acid dissociation equilibrium C$_{6}$H$_{9}$N$_{3}$O$_{2}$ ⇌ H⁺ + C$_{6}$H$_{8}$N$_{3}$O$_{2}$⁻ in aqueous solution, ligand, in any protonation state: L-histidinate; ωB97M-V/SMD//B3LYP-D4 with 12 explicit outer waters (remark: the method's mean absolute error on like measurements is 1.1 log units); pKa value at 25 °C: 9.9; standard reaction Gibbs energy at 25 °C: 56.5 kJ/mol
aqueous equilibrium [CoCl4(H2O)2]⁻ ⇌ [CoCl4(OH)]²⁻ + H2O + H⁺; PBE0-D3(BJ)/SMD//B3LYP-D4 with no outer waters and a literature proton hydration energy (remark: the same calculation in ωB97M-V/SMD missed its lab check; the method's mean absolute error on like measurements is 4.1 log units; a closed shell was kept, though an open one is lower; a structure keeps a stray imaginary mode); pKa value at 25 °C: 0.5
deprotonation of [Bi(OH)(H2O)5]²⁺ in water to give [Bi(OH)2(H2O)4]⁺ and H⁺; ωB97M-V/SMD//B3LYP-D4 with 12 explicit outer waters plus a DLPNO-CCSD(T) correction found without them (remark: the same calculation in ωB97M-V/SMD missed its lab check; the method's mean absolute error on like measurements is 1.9 log units); pKa value at 25 °C: 1.9
conversion of [Hf(C$_{2}$H$_{5}$NO$_{2}$)(OH)$_{4}$(H$_{2}$O)] to [Hf(C$_{2}$H$_{4}$NO$_{2}$)(OH)$_{4}$]⁻ in water by H⁺ dissociation coupled with H$_{2}$O elimination, ligand, in any protonation state: glycinate; ωB97M-V/SMD//B3LYP-D4 with no outer waters and a literature proton hydration energy (remark: this method missed its lab check; the method's mean absolute error on like measurements is 4.1 log units); pKa value at 25 °C: 2.8; standard reaction Gibbs energy at 25 °C: 15.7 kJ/mol